With r2SCAN meta-GGA, we obtain for a neutral magnesium-site vacancy in half-Heusler MgNiBi (under magnesium-rich conditions) an unrelaxed formation energy E_f of 1.77 eV and a ΔM_net of 0.0 Bohr magnetons.
Calculations on a neutral Au vacancy in Ta14AuS2 (R-3) (Au-rich) with r2SCAN meta-GGA (remark: ends as Ta on Au's site beside a vacancy of Ta) yield an unrelaxed formation energy E_f of 4.63 eV and a ΔM_net of 0.0 Bohr magnetons.